Simulation summary

PBE+D3(BJ) gives a two-dimensional crystal of TiZrN2I2 in No. 25 (2-layer-thick film) (remark: doubtful) an E_vac − E_VBM of 5.30 eV.